Computed values

SevenNet-0 (machine-learned potential) gives monoclinic MgZnB$_4$C$_4$ [P2/m] a lowest zone-center optical phonon frequency (negative if imaginary) of 37.51 cm⁻¹.
GFN1-xTB (tight binding) gives orthorhombic Sn$_2$PbSi$_5$ [Cmm2] (+2% (001) biaxial strain) a V/N of 26.0 Å³/atom.
PET-OMat-S (machine-learned potential) predicts that Ti2SiGe [Pmmm] (remark: without LO-TO splitting) has a maximum zone-center phonon frequency (no LO-TO splitting) of 355 cm⁻¹.
rVV10 predicts that rhombohedral tungsten(IV) oxide (WO$_2$) [R3m] has a lowest zone-center optical phonon frequency (negative if imaginary) of 464.5 cm⁻¹.